First-principles data

Within DFT (PBE), lead scandium tantalate (Pb2ScTaO6) (No. 38) is found to have a formation energy of -2.37 eV/atom.